Calculated properties

formula & system & functional & remark & result \\
\hline
the gas-phase ligand exchange TaH3Br2 + SiH4 → TaH4Br + SiH3Br & - & ωB97M-V//ωB97X-D3(BJ) & not checked against measurements & reaction enthalpy ΔH$_r$ (298 K) 115.1 kJ/mol; ΔG of reaction at 100 °C and 1 bar 108.0 kJ/mol; ΔG of reaction at 200 °C and 1 bar 105.6 kJ/mol; ΔG of reaction at 300 °C and 1 bar 103.1 kJ/mol; ΔG of reaction at 400 °C and 1 bar 100.4 kJ/mol \\
vapor-phase SiHCl insertion into a bond of ScBr$_3$ producing Sc(SiHBrCl)Br$_2$ & - & PW6B95-D3(BJ)//ωB97X-D3(BJ) & the same calculation in ωB97M-V missed its lab check on transition metals' reaction enthalpies; a species has a lower isomer; the bond is only partly broken in the product & reaction enthalpy ΔH$_r$ (298 K) -139.9 kJ/mol \\
the gas-phase ligand exchange HfH2I2 + AlH3 → HfH3I + AlH2I & - & r2SCAN-D4//ωB97X-D3(BJ) & not checked against measurements & reaction enthalpy ΔH$_r$ (298 K) 52.2 kJ/mol \\
the gas-phase ligand exchange NbCl5 + In(CH3)3 → Nb(CH3)Cl4 + In(CH3)2Cl & - & PBE0-D3(BJ)//ωB97X-D3(BJ) & not checked against measurements & reaction enthalpy ΔH$_r$ (298 K) -43.1 kJ/mol \\
protonolysis reaction InHF$_2$(g) + H$_2$(g) → InH$_2$F(g) + HF(g) & - & PW6B95-D3(BJ)//ωB97X-D3(BJ) & - & reaction enthalpy ΔH$_r$ (298 K) 44.8 kJ/mol \\
gas-phase oxygen transfer Rh(Me-amd)(CO)2 + N2O → RhO(Me-amd)(CO)2 + N2 & Me-amd: N,N'-dimethylacetamidinate & ωB97M-V//ωB97X-D3(BJ) & this method missed its lab check on transition metals' reaction enthalpies; a species has a lower, rearranged form & reaction enthalpy ΔH$_r$ (298 K) 47.4 kJ/mol; ΔG of reaction at 100 °C and 1 bar 44.4 kJ/mol; ΔG of reaction at 200 °C and 1 bar 43.5 kJ/mol; ΔG of reaction at 300 °C and 1 bar 42.6 kJ/mol; ΔG of reaction at 400 °C and 1 bar 41.6 kJ/mol \\
protonolysis reaction SiI$_3$OCH$_3$(g) + HI(g) → SiI$_4$(g) + CH$_3$OH(g) & - & CCSD(T)//ωB97X-D3(BJ) & - & reaction enthalpy ΔH$_r$ (298 K) 40.6 kJ/mol \\
gas-phase ligand exchange Rh(EtCp)(chd) + AlH3 → RhH(chd) + AlH2(EtCp) & chd: 1,3-cyclohexadiene & ωB97M-V//ωB97X-D3(BJ) & not checked against measurements & reaction enthalpy ΔH$_r$ (298 K) 149.2 kJ/mol; ΔG of reaction at 100 °C and 1 bar 128.8 kJ/mol; ΔG of reaction at 200 °C and 1 bar 122.7 kJ/mol; ΔG of reaction at 300 °C and 1 bar 116.5 kJ/mol; ΔG of reaction at 400 °C and 1 bar 110.2 kJ/mol \\
the gas-phase reaction Si(OCH3)3(CH2CH2CH3) + SiCl(OSiH3)3 → SiCl(OCH3)2(CH2CH2CH3) + Si(OCH3)(OSiH3)3 & second reactant: a molecular model of a chloride; surface modeled: silica & r2SCAN-D4//ωB97X-D3(BJ) & not checked against measurements & reaction enthalpy ΔH$_r$ (298 K) -16.8 kJ/mol \\
protonolysis reaction PtClI(CO)$_2$(g) + HI(g) → PtI$_2$(CO)$_2$(g) + HCl(g) & - & PW6B95-D3(BJ)//ωB97X-D3(BJ) & the same calculation in ωB97M-V missed its lab check on transition metals' reaction enthalpies & reaction enthalpy ΔH$_r$ (298 K) -51.4 kJ/mol \\
protonolysis reaction Ga(CH$_3$O)F$_2$(g) + CH$_3$OH(g) → Ga(CH$_3$O)$_2$F(g) + HF(g) & - & PW6B95-D3(BJ)//ωB97X-D3(BJ) & - & reaction enthalpy ΔH$_r$ (298 K) 24.5 kJ/mol \\
the gas-phase protolysis Zr(CH3O)2Cl2 + CH3OH → Zr(CH3O)3Cl + HCl & - & ωB97M-V//ωB97X-D3(BJ) & this method missed its lab check on transition metals' reaction enthalpies & reaction enthalpy ΔH$_r$ (298 K) 22.1 kJ/mol; ΔG of reaction at 100 °C and 1 bar 27.8 kJ/mol; ΔG of reaction at 200 °C and 1 bar 30.1 kJ/mol; ΔG of reaction at 300 °C and 1 bar 32.4 kJ/mol; ΔG of reaction at 400 °C and 1 bar 34.7 kJ/mol \\
gas-phase reaction cyclo[CH2CH2CHCHCHCHCHCH] → cyclo[CH2CHCHCHCHCHCHCH] + H & - & RPBE//PBE0-D3(BJ) & - & heat of reaction, ΔH, at 298 K 206.5 kJ/mol \\
the gas-phase protolysis Co(EtCp)2 + N2H4 → Co(NH2NH)(EtCp) + EtCpH & EtCpH: 1-ethylcyclopentadiene & ωB97M-V//ωB97X-D3(BJ) & this method missed its lab check on transition metals' reaction enthalpies & reaction enthalpy ΔH$_r$ (298 K) 103.0 kJ/mol; ΔG of reaction at 100 °C and 1 bar 91.0 kJ/mol; ΔG of reaction at 200 °C and 1 bar 88.3 kJ/mol; ΔG of reaction at 300 °C and 1 bar 85.7 kJ/mol; ΔG of reaction at 400 °C and 1 bar 83.2 kJ/mol \\
exchange reaction TaH$_3$F$_2$(g) + BH$_3$(g) → TaH$_4$F(g) + BH$_2$F(g) & - & PBE0-D3(BJ)//ωB97X-D3(BJ) & not checked against measurements & reaction enthalpy ΔH$_r$ (298 K) 81.9 kJ/mol \\
exchange reaction SnH$_3$(CH$_3$)(g) + BH$_3$(g) → SnH$_4$(g) + BH$_2$CH$_3$(g) & - & PW6B95-D3(BJ)//ωB97X-D3(BJ) & not checked against measurements & reaction enthalpy ΔH$_r$ (298 K) -35.6 kJ/mol \\
abstraction reaction RuCl₄ + CH₃ → RuCl₃ + CH₃Cl in the gas phase & - & CCSD(T)//ωB97X-D3(BJ) & the same calculation in ωB97M-V missed its lab check on transition metals' reaction enthalpies; a ground state's spin is unsure & reaction enthalpy ΔH$_r$ (298 K) -118.1 kJ/mol \\
protonolysis reaction MoCl$_3$F(g) + HF(g) → MoCl$_2$F$_2$(g) + HCl(g) & - & r2SCAN-D4//ωB97X-D3(BJ) & the same calculation in ωB97M-V missed its lab check on transition metals' reaction enthalpies & reaction enthalpy ΔH$_r$ (298 K) 11.2 kJ/mol \\
protonolysis reaction Sn(OH)Cl$_3$(g) + H$_2$O(g) → Sn(OH)$_2$Cl$_2$(g) + HCl(g) & - & ωB97M-V//ωB97X-D3(BJ) & - & reaction enthalpy ΔH$_r$ (298 K) 53.5 kJ/mol; ΔG of reaction at 100 °C and 1 bar 54.2 kJ/mol; ΔG of reaction at 200 °C and 1 bar 54.0 kJ/mol; ΔG of reaction at 300 °C and 1 bar 53.7 kJ/mol; ΔG of reaction at 400 °C and 1 bar 53.1 kJ/mol \\
the gas-phase oxidative addition Ru(cymene) + H2S → RuH(cymene)(SH) & cymene: p-cymene & r2SCAN-D4//ωB97X-D3(BJ) (ωB97X-V for some structures) & the same calculation in ωB97M-V missed its lab check on transition metals' reaction enthalpies & reaction enthalpy ΔH$_r$ (298 K) -279.8 kJ/mol \\
gas-phase oxygen transfer Rh(hfac)(CO)2 + N2O → RhO(hfac)(CO)2 + N2 & hfac: hexafluoroacetylacetonate & r2SCAN-D4//ωB97X-D3(BJ) & the same calculation in ωB97M-V missed its lab check on transition metals' reaction enthalpies; a species has a lower, rearranged form & reaction enthalpy ΔH$_r$ (298 K) 107.3 kJ/mol \\
exchange reaction ZrCl$_4$(g) + Ga(CH$_3$)$_3$(g) → Zr(CH$_3$)Cl$_3$(g) + Ga(CH$_3$)$_2$Cl(g) & - & ωB97M-V//ωB97X-D3(BJ) & not checked against measurements & reaction enthalpy ΔH$_r$ (298 K) 33.0 kJ/mol; ΔG of reaction at 100 °C and 1 bar 25.7 kJ/mol; ΔG of reaction at 200 °C and 1 bar 23.2 kJ/mol; ΔG of reaction at 300 °C and 1 bar 20.7 kJ/mol; ΔG of reaction at 400 °C and 1 bar 18.1 kJ/mol \\
protonolysis reaction Hf(NH$_2$)$_3$I(g) + NH$_3$(g) → Hf(NH$_2$)$_4$(g) + HI(g) & - & r2SCAN-D4//ωB97X-D3(BJ) & the same calculation in ωB97M-V missed its lab check on transition metals' reaction enthalpies & reaction enthalpy ΔH$_r$ (298 K) 101.5 kJ/mol \\
gas-phase reaction Hf(CH3O)(MeCp)2(CH3) + Si(O)(OSiH3)2 → Hf(OSi(OSiH3)2(cyclo[C(CH3)CHCHCHCH]))(CH3O)(MeCp)(CH3) & second reactant: a molecular model of a silanone, which is an Si=O; surface modeled: silica & PW6B95-D3(BJ)//ωB97X-D3(BJ) & not checked against measurements & reaction enthalpy ΔH$_r$ (298 K) -229.2 kJ/mol \\